r2SCAN on r2SCAN+rVV10 geometries predicts that a surface Zr atom (bonded to 6 O, and to Cl of the adsorbate; 1.7 Å below the adsorbate-free surface's top heavy atom) beside reacted HfCp2Cl2 (split into C10H10ClHf (on O) and Cl (on Zr)) on monoclinic ZrO2(-111) hydroxylated to 4.5 bridged OH groups/nm² (coverage 0.75 per nm²) (remark: other products may be lower) has a Bader charge of Zr (ground state) of 2.62 e and a Bader charge of Zr (with the core hole, counting its charge) of 2.65 e.